First-principles data

We ran ωB97X-D3(BJ) on the transition state of the gas-phase protolysis GeCl(NH2)3 + NH3 → Ge(NH2)4 + HCl (singlet path, step 1 of 2) and found that its r(Ge–Cl) of the scissile bond is 2.81 Å, its MBO(Ge–Cl) for the bond broken during the reaction is 0.41, its r(H–N) of the scissile bond is 1.04 Å, its MBO(H–N) for the bond broken during the reaction is 0.88, its Ge–N separation for the bond created by the reaction is 2.00 Å and its Ge-N Mayer bond order (bond formed by the reaction) is 0.68.
When the RhCl(CO)₂ + GeH₄ → RhH(CO)₂ + GeH₃Cl TS (ligand exchange, gas phase) (step 1 of the 2-step singlet mechanism) is calculated with ωB97X-D3(BJ), the Ge–Cl separation for the bond created by the reaction is 3.13 Å and the Ge-Cl Mayer bond order (bond formed by the reaction) is 0.06.